{"compound": "Y₃AuC₂", "space_group": "P6₃/mmc, #194", "method": "r2SCAN", "R at λ = 450 nm [%]": 58, "R at λ = 550 nm [%]": 58, "R at λ = 633 nm [%]": 59, "R at λ = 650 nm [%]": 58}
{"compound": "SrPd₂Zn₃", "space_group": "P6/mmm, #191", "method": "r2SCAN", "R at λ = 450 nm [%]": 43, "R at λ = 550 nm [%]": 71, "R at λ = 633 nm [%]": 73, "R at λ = 650 nm [%]": 72}
{"compound": "Pd2Ag4Au5", "space_group": "C2/m", "method": "r2SCAN", "R at λ = 450 nm [%]": 53, "R at λ = 550 nm [%]": 60, "R at λ = 633 nm [%]": 67, "R at λ = 650 nm [%]": 68}
{"compound": "LaAuSi₃", "space_group": "P2/m, #10", "method": "r2SCAN", "R at λ = 450 nm [%]": 53, "R at λ = 550 nm [%]": 53, "R at λ = 633 nm [%]": 52, "R at λ = 650 nm [%]": 53}
{"compound": "La₃YBi₅", "space_group": "P6₃/mcm, #193", "method": "r²SCAN+rVV10", "R at λ = 450 nm [%]": 46, "R at λ = 550 nm [%]": 51, "R at λ = 633 nm [%]": 49, "R at λ = 650 nm [%]": 48}
{"compound": "NiIr2Se4", "space_group": "Fd-3m", "method": "r2SCAN", "R at λ = 450 nm [%]": 47, "R at λ = 550 nm [%]": 44, "R at λ = 633 nm [%]": 41, "R at λ = 650 nm [%]": 42}
{"compound": "LaCu2Si", "space_group": "P63/mmc", "method": "r2SCAN", "R at λ = 450 nm [%]": 44, "R at λ = 550 nm [%]": 52, "R at λ = 633 nm [%]": 48, "R at λ = 650 nm [%]": 49}
{"compound": "PbHgO", "space_group": "P4/nmm, #129", "method": "r²SCAN+rVV10", "R at λ = 450 nm [%]": 47, "R at λ = 550 nm [%]": 37, "R at λ = 633 nm [%]": 35, "R at λ = 650 nm [%]": 35}
{"compound": "LaPd₃Pt₂", "space_group": "P6/mmm, #191", "method": "r2SCAN", "R at λ = 450 nm [%]": 59, "R at λ = 550 nm [%]": 64, "R at λ = 633 nm [%]": 63, "R at λ = 650 nm [%]": 63}
{"compound": "YMgNi₂Ge₂", "space_group": "P3̄m1, #164", "method": "r2SCAN", "R at λ = 450 nm [%]": 34, "R at λ = 550 nm [%]": 42, "R at λ = 633 nm [%]": 47, "R at λ = 650 nm [%]": 48}
{"compound": "ScNbRh₆", "space_group": "Fm3̄m, #225", "method": "r2SCAN", "R at λ = 450 nm [%]": 62, "R at λ = 550 nm [%]": 66, "R at λ = 633 nm [%]": 67, "R at λ = 650 nm [%]": 67}
{"compound": "Y₃HfGa₁₂", "space_group": "P4/mmm, #123", "method": "r2SCAN", "R at λ = 450 nm [%]": 69, "R at λ = 550 nm [%]": 67, "R at λ = 633 nm [%]": 68, "R at λ = 650 nm [%]": 68}